Crystal & Case & Functional & Remark & Result \\
\hline
amorphous InGaZnO4 & In atom (bonded to 4 O and 1 H; to 5 O without the defect; 2.34 Å from the defect) at an O vacancy holding one H (charge +1; as H on metal; the missing O was bonded to 1 In, 1 Ga and 1 Zn; nearest metals Ga at 1.7 Å, Zn at 2.1 Å, In at 2.3 Å, Zn at 2.8 Å and Zn at 3.0 Å) & LAK on r2SCAN geometries & such values missed their lab check, which had only other elements; a learned potential made the glass; the sign means little, as η is near 1 & quadrupole coupling C_Q of ¹¹⁵In -358 MHz \\
a-SiO2 with an OH site density of 4.1 sites/nm² & (cyclopentadienyl)tris(dimethylamido)hafnium adsorbed on a full inhibitor layer of methanesulfonic acid (bound by MeSO3H + OH* → CH3SO3* + H2O; 3.4 per nm²), less one molecule per cell,, A = 1.45 nm² per cell & r2SCAN+rVV10 & not checked against measurements; one patch of a glass that a learned potential made; the slab has a lower form & molecular adsorption energy (negative if bound) -0.76 eV \\